* zinc telluride, Mn substitutional on Zn (MnZn): DD-RSH-CAM (remark: this method missed its lab check) single stable charge state of the dopant 0.00 e
* MgSe<sub>8</sub>Zn<sub>7</sub> [#216], Be substitutional on Mg (BeMg), ordered alloy: r²SCAN with HSE06 band edges single stable charge state of the dopant 0.00 e